DFT results

According to at 0 K, r2SCAN+rVV10, GeS (germanium monosulfide) [P2_13] has a largest clamped Pockels coefficient r of 0.36 pm/V, a clamped n³r in the best direction of 10.5 pm/V and a largest clamped n³r over the permittivity along the field of 0.67 pm/V.

At the at 0 K, r2SCAN+rVV10 level, Li2ZnGeSe4 [Pc] shows a largest clamped Pockels coefficient r of 3.23 pm/V, a clamped n³r in the best direction of 41.5 pm/V and a largest clamped n³r over the permittivity along the field of 5.16 pm/V.

At the at 0 K, r2SCAN level, VO2F [Cc] shows a largest clamped Pockels coefficient r of 26.18 pm/V, a clamped n³r in the best direction of 253.5 pm/V and a largest clamped n³r over the permittivity along the field of 24.95 pm/V.

At the at 0 K, r2SCAN level, PbLaAlS4 [P2_1] shows a largest clamped Pockels coefficient r of 9.62 pm/V, a clamped n³r in the best direction of 154.7 pm/V and a largest clamped n³r over the permittivity along the field of 6.29 pm/V.

At the at 0 K, r2SCAN level, Pb3Nb6Si4O26 [P31m] shows a largest clamped Pockels coefficient r of 35.83 pm/V, a clamped n³r in the best direction of 363.6 pm/V and a largest clamped n³r over the permittivity along the field of 13.03 pm/V.

At the at 0 K, r2SCAN+rVV10 level, Cs2Te3 [Cmc2_1] shows a largest clamped Pockels coefficient r of 59.61 pm/V, a largest clamped n³r of 1638.6 pm/V and a clamped n³r over the permittivity along the field in the best direction of 134.71 pm/V.

According to at 0 K, r2SCAN, K3SbSe3S [R3c] has a largest clamped Pockels coefficient r of 6.29 pm/V, a largest clamped n³r of 52.2 pm/V and a largest clamped n³r over the permittivity along the field of 7.08 pm/V.

At the at 0 K, r2SCAN level, LiZnP (lithium zinc phosphide) [P6_3mc] shows a largest clamped Pockels coefficient r of 3.80 pm/V, a largest clamped n³r of 113.5 pm/V and a clamped n³r over the permittivity along the field in the best direction of 4.89 pm/V.